DFT results

Formula	System	Theory	In-N Wiberg bond order (bond to the leaving group)	Intrinsic atomic orbital charge on the central In [e]	Intrinsic atomic orbital charge on the leaving N [e]	HOMO energy [eV]	LUMO energy (may be a diffuse state) [eV]
aqueous-phase In(OH)2(H2O)-NHIn(OH)2(H2O)	before any attack on the bond shown by the dash, its lowest tautomer has a proton moved	ωB97M-V/SMD//B3LYP-D4	0.46	1.61	-1.01	-10.499	-0.056